Computed values

Formula & Space group & Case & Theory & Remark & Result & experiment \\
\hline
orthorhombic CaF2 (010) & Pmc21 & slab thickness = 12.5 Å & HSE06@PBE & - & ionization potential (IP) 9.69 eV & CaF2 (Fm-3m): ionisation energy = 11.96 eV (printed as work function, Fermi energy plus half the gap) \\
rhombohedral AlILiP & R3m & Mg on the Li site (MgLi), 1 out of 7 & LDA & - & DOS near EF (about ±0.4 eV) 0.192 states/eV per atom & - \\
rhombohedral Cd2SSe & R-3m & neutral S vacancy (VS), 28-site supercell, all Δμ = 0 relative to the elemental phases & PBEsol & - & formation enthalpy 1.88 eV & - \\
orthorhombic In2Lu3Pt3Sn & Amm2 & - & PET-OMAD-S (machine-learned potential) & doubtful: the cell and its end members may not have kept one structure & ΔE_mix vs. P-62m LuPtSn and P-62m LuPtIn -5.242 meV atom⁻¹ & - \\
trigonal BaO6Sb2 & P-31m & Si on the Sb site (SiSb), 1 out of 6 & PBEsol & - & total spin moment ms of the cell 1 Bohr magnetons; largest atomic spin magnetic moment 0.132 Bohr magnetons & - \\
cubic HLi (001) & Fm-3m & slab thickness = 10.1 Å & rSCAN & - & surface energy 0.36 J m-2 & - \\
CuNi & - & (001)-cut slab, ≈8-Å-thick layer, film plane {311} in the underlying cubic frame, outermost Cu exchanged for Ag & r2SCAN & doubtful & vacuum work function 4.26 eV & - \\
ZrRuNiSi2 & I-4m2 & neutral Ni vacancy, 25-atom cell, from the pure elements & PET-OMat-S (machine-learned potential) & - & formation enthalpy 2.04 eV & - \\